Calculated properties

SnGePt2O8 [Immm] by BEEF-vdW → volume 11.4 Å³ per atom
Ga4N2PSb [Amm2] by PBEsol → volume 17.1 Å³ per atom